DFT results

| Formula | Symmetry | Functional | Result |
|---|---|---|---|
| Sr2Rh4AuSn3 | P-4m2 | r²SCAN | electric field gradient V_zz at Sr 1.34 ×10²¹ V/m²; EFG asymmetry parameter η at the Sr site 0.22; magnitude of C_Q(Sr) 9.88 MHz; highest Sr NQR frequency 1.64 MHz |
| PdNi2Cr | P4/mmm, tetragonal | r²SCAN | electric field gradient V_zz at Cr 0.80 ×10²¹ V/m²; EFG asymmetry parameter η at the Cr site 0.00; magnitude of C_Q(Cr) 2.92 MHz; highest Cr NQR frequency 1.46 MHz; electric field gradient V_zz at Ni 2.01 ×10²¹ V/m²; EFG asymmetry parameter η at the Ni site 0.74 |
| GaTi6As2 | P-62m, hexagonal | r²SCAN | electric field gradient V_zz at Ga -4.49 ×10²¹ V/m²; EFG asymmetry parameter η at the Ga site 0.00; magnitude of C_Q(Ga) 18.6 MHz; highest Ga NQR frequency 9.28 MHz; electric field gradient V_zz at As 3.17 ×10²¹ V/m²; EFG asymmetry parameter η at the As site 0.00 |
| Ga2MgSc3 | P4/mmm, tetragonal | r²SCAN | electric field gradient V_zz at Mg 1.18 ×10²¹ V/m²; EFG asymmetry parameter η at the Mg site 0.00; magnitude of C_Q(Mg) 5.69 MHz; highest Mg NQR frequency 1.71 MHz; electric field gradient V_zz at Ga -1.46 ×10²¹ V/m²; EFG asymmetry parameter η at the Ga site 0.00 |
| SnAs2Se4 | Cmcm, orthorhombic | r²SCAN | electric field gradient V_zz at Sn 24.6 ×10²¹ V/m²; EFG asymmetry parameter η at the Sn site 0.45; electric field gradient V_zz at As -2.80 ×10²¹ V/m²; EFG asymmetry parameter η at the As site 0.17; magnitude of C_Q(As) 21.1 MHz; highest As NQR frequency 10.6 MHz |
| CaCu2AlSi | Imm2 | r²SCAN | electric field gradient V_zz at Ca 1.48 ×10²¹ V/m²; EFG asymmetry parameter η at the Ca site 0.24; magnitude of C_Q(Ca) 1.46 MHz; highest Ca NQR frequency 0.311 MHz; electric field gradient V_zz at Al -0.78 ×10²¹ V/m²; EFG asymmetry parameter η at the Al site 0.44 |
| NiFe8 | I4/mmm, tetragonal | r²SCAN | electric field gradient V_zz at Ni 3.77 ×10²¹ V/m²; EFG asymmetry parameter η at the Ni site 0.00; magnitude of C_Q(Ni) 14.8 MHz; highest Ni NQR frequency 7.39 MHz |
| NaAgTeSe3 | P21/m | r²SCAN+rVV10 | electric field gradient V_zz at Na 0.25 ×10²¹ V/m²; EFG asymmetry parameter η at the Na site 0.95; magnitude of C_Q(Na) 0.626 MHz; highest Na NQR frequency 0.357 MHz; electric field gradient V_zz at Ag -3.31 ×10²¹ V/m²; EFG asymmetry parameter η at the Ag site 0.18 |
| C9H11ClN2O | P-1, triclinic | r²SCAN+rVV10 | electric field gradient V_zz at O -13.4 ×10²¹ V/m²; EFG asymmetry parameter η at the O site 0.81; magnitude of C_Q(O) 8.32 MHz; highest O NQR frequency 2.27 MHz; electric field gradient V_zz at Cl 0.84 ×10²¹ V/m²; EFG asymmetry parameter η at the Cl site 0.98 |
| Mo2Y2Ge2C | C2/m, monoclinic | r²SCAN | electric field gradient V_zz at Y 2.43 ×10²¹ V/m²; EFG asymmetry parameter η at the Y site 0.13; electric field gradient V_zz at Mo -10.9 ×10²¹ V/m²; EFG asymmetry parameter η at the Mo site 0.32; magnitude of C_Q(Mo) 5.78 MHz; highest Mo NQR frequency 1.70 MHz |
| Co2NiSi2 | P4/mbm | r²SCAN | electric field gradient V_zz at Co -1.61 ×10²¹ V/m²; EFG asymmetry parameter η at the Co site 0.03; magnitude of C_Q(Co) 16.4 MHz; highest Co NQR frequency 3.51 MHz; electric field gradient V_zz at Ni -3.87 ×10²¹ V/m²; EFG asymmetry parameter η at the Ni site 0.00 |
| ScCoAs2 | P4/nmm | r²SCAN | electric field gradient V_zz at Sc -1.45 ×10²¹ V/m²; EFG asymmetry parameter η at the Sc site 0.00; magnitude of C_Q(Sc) 7.69 MHz; highest Sc NQR frequency 1.65 MHz; electric field gradient V_zz at Co -0.10 ×10²¹ V/m²; EFG asymmetry parameter η at the Co site 0.00 |